1. La3Ga4Cl (I4/mcm): r²SCAN (remark: metallic, and in good metals electrons carry most of the heat) κe (Wiedemann–Franz, 300 K) 14 W m⁻¹ K⁻¹, Pugh ratio (K/G) 1.34, longitudinal sound velocity 4.64 km/s, transverse acoustic velocity 2.84 km/s, average sound velocity 3.13 km/s, Debye temperature (ΘD) 324 K, minimum lattice thermal conductivity 0.69 W m⁻¹ K⁻¹
2. LaIrPt (Imma): r²SCAN (remark: metallic, and in good metals electrons carry most of the heat) κe (Wiedemann–Franz, 300 K) 17 W m⁻¹ K⁻¹, Pugh ratio (K/G) 3.14, longitudinal sound velocity 3.79 km/s, transverse acoustic velocity 1.79 km/s, average sound velocity 2.02 km/s, Debye temperature (ΘD) 212 K, minimum lattice thermal conductivity 0.51 W m⁻¹ K⁻¹
3. NbO (Pm-3m): r²SCAN (remark: metallic, and in good metals electrons carry most of the heat) κe (Wiedemann–Franz, 300 K) 40 W m⁻¹ K⁻¹, Pugh ratio (K/G) 1.65, longitudinal sound velocity 8.07 km/s, transverse acoustic velocity 4.67 km/s, average sound velocity 5.19 km/s, Debye temperature (ΘD) 665 K, minimum lattice thermal conductivity 1.8 W m⁻¹ K⁻¹ [measured: Debye temperature = 657 K (ordered defect NaCl, calorimetric, extrapolated to 0 K)]
4. Cu3Au-type ScPt3: r²SCAN (remark: metallic, and in good metals electrons carry most of the heat) κe (Wiedemann–Franz, 300 K) 45 W m⁻¹ K⁻¹, Pugh ratio (K/G) 2.25, longitudinal sound velocity 4.58 km/s, transverse acoustic velocity 2.42 km/s, average sound velocity 2.70 km/s, Debye temperature (ΘD) 321 K, minimum lattice thermal conductivity 0.83 W m⁻¹ K⁻¹
5. Zr3PdCu2Al3 (P-62m): r²SCAN (remark: metallic, and in good metals electrons carry most of the heat) κe (Wiedemann–Franz, 300 K) 17 W m⁻¹ K⁻¹, Pugh ratio (K/G) 1.80, longitudinal sound velocity 6.09 km/s, transverse acoustic velocity 3.44 km/s, average sound velocity 3.83 km/s, Debye temperature (ΘD) 444 K, minimum lattice thermal conductivity 1.1 W m⁻¹ K⁻¹
6. Ti4NiCu (P4/mmm): r²SCAN (remark: metallic, and in good metals electrons carry most of the heat) κe (Wiedemann–Franz, 300 K) 23 W m⁻¹ K⁻¹, Pugh ratio (K/G) 2.38, longitudinal sound velocity 6.13 km/s, transverse acoustic velocity 3.18 km/s, average sound velocity 3.56 km/s, Debye temperature (ΘD) 431 K, minimum lattice thermal conductivity 1.2 W m⁻¹ K⁻¹
7. Ca2PdAuP2 (P-6m2): r²SCAN (remark: metallic, and in good metals electrons carry most of the heat) κe (Wiedemann–Franz, 300 K) 47 W m⁻¹ K⁻¹, Pugh ratio (K/G) 2.18, longitudinal sound velocity 4.70 km/s, transverse acoustic velocity 2.51 km/s, average sound velocity 2.80 km/s, Debye temperature (ΘD) 305 K, minimum lattice thermal conductivity 0.72 W m⁻¹ K⁻¹
8. Y3Ag2Al9 (Immm): r²SCAN (remark: metallic, and in good metals electrons carry most of the heat) κe (Wiedemann–Franz, 300 K) 23 W m⁻¹ K⁻¹, Pugh ratio (K/G) 1.52, longitudinal sound velocity 6.03 km/s, transverse acoustic velocity 3.57 km/s, average sound velocity 3.95 km/s, Debye temperature (ΘD) 439 K, minimum lattice thermal conductivity 1.0 W m⁻¹ K⁻¹
9. Ni2PdSb6 (P-31m): r²SCAN (remark: metallic, and in good metals electrons carry most of the heat) κe (Wiedemann–Franz, 300 K) 36 W m⁻¹ K⁻¹, Pugh ratio (K/G) 1.71, longitudinal sound velocity 4.54 km/s, transverse acoustic velocity 2.60 km/s, average sound velocity 2.89 km/s, Debye temperature (ΘD) 307 K, minimum lattice thermal conductivity 0.69 W m⁻¹ K⁻¹
10. Zr4NiSi (I422): r²SCAN (remark: metallic, and in good metals electrons carry most of the heat) κe (Wiedemann–Franz, 300 K) 7.4 W m⁻¹ K⁻¹, Pugh ratio (K/G) 3.61, longitudinal sound velocity 5.04 km/s, transverse acoustic velocity 2.27 km/s, average sound velocity 2.55 km/s, Debye temperature (ΘD) 285 K, minimum lattice thermal conductivity 0.75 W m⁻¹ K⁻¹
11. L12 HfAl3: r²SCAN (remark: metallic, and in good metals electrons carry most of the heat) κe (Wiedemann–Franz, 300 K) 89 W m⁻¹ K⁻¹, Pugh ratio (K/G) 1.59, longitudinal sound velocity 5.70 km/s, transverse acoustic velocity 3.33 km/s, average sound velocity 3.69 km/s, Debye temperature (ΘD) 430 K, minimum lattice thermal conductivity 1.1 W m⁻¹ K⁻¹
12. BaPtAl6 (P4/mmm): r²SCAN (remark: metallic, and in good metals electrons carry most of the heat) κe (Wiedemann–Franz, 300 K) 52 W m⁻¹ K⁻¹, Pugh ratio (K/G) 1.59, longitudinal sound velocity 5.43 km/s, transverse acoustic velocity 3.17 km/s, average sound velocity 3.52 km/s, Debye temperature (ΘD) 382 K, minimum lattice thermal conductivity 0.87 W m⁻¹ K⁻¹
13. RuPtGa2 (P4/mmm): r²SCAN (remark: metallic, and in good metals electrons carry most of the heat) κe (Wiedemann–Franz, 300 K) 53 W m⁻¹ K⁻¹, Pugh ratio (K/G) 2.86, longitudinal sound velocity 4.92 km/s, transverse acoustic velocity 2.40 km/s, average sound velocity 2.70 km/s, Debye temperature (ΘD) 333 K, minimum lattice thermal conductivity 0.93 W m⁻¹ K⁻¹
14. TaNi2P2 (P-3m1): r²SCAN (remark: metallic, and in good metals electrons carry most of the heat) κe (Wiedemann–Franz, 300 K) 32 W m⁻¹ K⁻¹, Pugh ratio (K/G) 3.00, longitudinal sound velocity 5.72 km/s, transverse acoustic velocity 2.75 km/s, average sound velocity 3.09 km/s, Debye temperature (ΘD) 388 K, minimum lattice thermal conductivity 1.1 W m⁻¹ K⁻¹
15. Ba2Al7Si (P-4m2): r²SCAN (remark: metallic, and in good metals electrons carry most of the heat) κe (Wiedemann–Franz, 300 K) 24 W m⁻¹ K⁻¹, Pugh ratio (K/G) 1.47, longitudinal sound velocity 5.48 km/s, transverse acoustic velocity 3.27 km/s, average sound velocity 3.62 km/s, Debye temperature (ΘD) 377 K, minimum lattice thermal conductivity 0.82 W m⁻¹ K⁻¹
16. Ni2PtB (Cmcm): r²SCAN (remark: metallic, and in good metals electrons carry most of the heat) κe (Wiedemann–Franz, 300 K) 57 W m⁻¹ K⁻¹, Pugh ratio (K/G) 3.66, longitudinal sound velocity 5.10 km/s, transverse acoustic velocity 2.28 km/s, average sound velocity 2.58 km/s, Debye temperature (ΘD) 351 K, minimum lattice thermal conductivity 1.1 W m⁻¹ K⁻¹